## GaAu2Ba5 (space group I4/mcm), Va_Ga⁰ center, cell size N_atoms = 32
r2SCAN+D4+SOC results
density of states within about 0.4 eV of the Fermi level: 0.996 states/eV per atom

## Al4MgCa (space group F-43m)
HSE results
density of states within about 0.4 eV of the Fermi level: 0.450 states/eV per atom